Simulation summary

SiS2 (space group P2_1/c), In replacing Si, dopant: In, 6.25% by rVV10 -> calculated widest band gap in the vicinity of the Fermi level 2.795 eV, calculated occupied-unoccupied gap 0.000 eV